Calculated properties

[r2SCAN meta-GGA] TiAg3 [P63/mmc], +1% biaxial strain in the (0001) plane (remark: doubtful): lowest q = 0 optical phonon frequency ν_opt (minus sign if imaginary) = -159.6 1/cm
[r2SCAN meta-GGA] ordered Ga₀.₅Al₀.₅N [Pmn2₁], (001)-plane biaxial strain: -1.5%: maximum distance from Ga to its first-shell neighbors = 1.945 Å, out-of-plane strain normal to (001) = 0.753 %
[HSE06 hybrid DFT] ordered Si₀.₅Sn₀.₅ [Imm2], external pressure of 2 GPa: computed E_g^dir = 0.631 eV
[DFT (PBEsol)] CrSi [P213]: Poisson's ratio (Voigt–Reuss–Hill average) = 0.246, isotropic aggregate V_P = 8.435 km s⁻¹, polycrystalline transverse sound velocity = 4.893 km s⁻¹, Debye characteristic temperature from elastic data = 711.0 K
[HISS] Pd₂ScSb [I4/mmm]: computed band-gap energy = 0.00 eV
[HSE06 hybrid DFT] ZnMg₂O₃ [P-6m2], (0001)-plane biaxial strain: +1%: computed E_g^dir = 4.195 eV
[PBEsol+D3(BJ)] BeO [P4₂/mnm], (100)-plane biaxial strain: -1.2%: strain energy = 2.727 meV per atom, mean in-plane normal stress in the tension-positive convention = -5.117 GPa
[r2SCAN+rVV10] ordered Cd₀.₂Zn₀.₈Te [P3m1], (0001)-plane biaxial strain: +2%: computed band-gap energy = 1.41 eV